According to PBEsol, a Sb atom occupying a Nb lattice site in L12 Rh3Nb (11.1% Sb doping) has a density of states within about 0.4 eV of the Fermi level of 0.635 states/eV per atom.
At the HSE06 level, a Si atom occupying a C lattice site in Cr2W2CN3 (P-6m2) (sublattice concentration 1/4) shows a density of states within about 0.4 eV of the Fermi level of 0.318 states/eV per atom.
At the MACE-MPA-0 (machine-learned potential) level, the RuWV4(100) surface (Cmmm) (thickness t = 10.5 Å) shows a surface energy of 2.6 J/m2.
At the rev-vdW-DF2 level, NbPd2 (Immm) shows a density of states within about 0.4 eV of the Fermi level of 0.626 states/eV per atom.
According to LDA, a Li atom occupying a Mo lattice site in molybdenite (molybdenum(IV) sulfide) (P63/mmc) (sublattice concentration 1/8) (remark: doubtful) has a substitution energy of 4.6 eV.
At the PBEsol level, Cd substituting for Cu (4-fold site) in Cu3InO6 (Cmmm) (1 in 9) shows a density of states within about 0.4 eV of the Fermi level of 0.598 states/eV per atom, a net spin moment of the cell of 0.000 μB and a largest spin moment on one atom of 0.000 μB.
According to r2SCAN, a Sc atom occupying a Ca lattice site in calcium dichloride (CaCl2) (Pbcn) (sublattice concentration 1/8) has a net spin moment of the cell of 1 μB and a largest spin moment on one atom of 0.741 μB.
According to PET-OMAD-S (machine-learned potential), Cd2Hg2Zn4Se7S (Pm) has a formation energy of -0.5 eV/atom.
At the HSE06 level, Cd substituting for In (site 2 of 2) in In3Ga5Sb8 (P-4m2) (1 in 6) shows a calculated widest gap near the Fermi level of 0.283 eV and a calculated gap between filled and empty levels of 0.000 eV.
According to r2SCAN, the In3Mg4(110) surface (Immm) (thickness t = 7.8 Å) has a surface energy of 0.5 J/m2.
According to WC, BiYO3 (R-3) has a formation energy of -2.4 eV/atom.
According to HSE12, the Al4ScY5(110) surface (P4/mmm) (thickness t = 7.5 Å) has a calculated band gap of 0.0 eV.